HfSn3Se2S6, sheet; PBE (remark: doubtful: the cell and its end members may not have kept one structure); alloy formation energy referenced to the corresponding Sn2SeS3 and Hf2SeS3 sheets: 33.34 meV atom⁻¹